Calculated properties

According to r2SCAN+rVV10, LiBiTe2 [R-3m] has an average volume per atom of 29.3 Å³ per atom.

According to Boltzmann equation in PBEsol, tetragonal tristrontium tungstate (Sr3WO6) [P4_3] (temperature: 300) has an average fractional linewidth Γ/ω at T = 300 K from the phonon BTE with PBEsol force constants of 4.65 % and a coherence fraction κC/κL at 300 K (PBEsol, BTE) of 48.62 %.

According to r2SCAN with independent particles and HSE06's gap, where absorption reaches 1 per μm, monoclinic Al3 As1 Si1 Te7 Zn2 [Pm] (gap: HSE06, wavelength: 193, thickness: 500) (remark: 0.47 eV above the gap) has an E(α = 1 μm⁻¹) of 2.34 eV.

According to r²SCAN, orthorhombic Cd1 In2 Pd2 Pt1 [Pmc2_1] has a B0 of 138 GPa.

According to strained cells' levels (r2SCAN, without spin-orbit coupling), In2Te4S [P-1] (temperature: 300, bands: hse06, carriers: electrons, doping: 19) has a deformation potential Ξ of the conduction band of 1.8 eV.

At the r²SCAN level, tetragonal B2 N3 Ni2 Sm3 [I4/mmm] shows a modulus of rigidity of 105 GPa and a Young's modulus of 264 GPa.

At the r2SCANh level, tetragonal Sb2 Si1 Zn1 [I-42d] shows an εs of 13.8.

According to r2SCANh, tetragonal La4 O24 Pb4 Ti7 [I4/mmm] has a computed Eg^dir of 2.88 eV and a density ρ of 7.15 g cm⁻³.

At the GGA-PBEsol level, the (100) triclinic Bi1 F16 La2 Rb4 Sb1 surface [P1] shows a surface energy of 0.35 J/m².

According to r2SCAN+rVV10, tetragonal Rh2 Sc1 Te2 Tm1 [I-42d] has a formation enthalpy of -1.23 eV/atom.

According to HSE, orthorhombic Bi2 Cs4 Sn1 Te2 Zn1 [Pccm] has a computed Eg^dir of 1.19 eV, a computed fundamental gap including spin–orbit effects of 0.84 eV, a density ρ of 4.88 g cm⁻³ and an energy relative to competing phases of 12 meV per atom.

According to r²SCAN, TaWC2 [P63/mmc] has a modulus of rigidity of 171 GPa and a Young's modulus of 444 GPa.